1. orthorhombic LiLaPbP2 in No. 47: PBE cell volume per atom 22.2 Å3/atom
2. FeSi-type PtAl, at 3 GPa: r2SCAN cell volume per atom 14.3 Å3/atom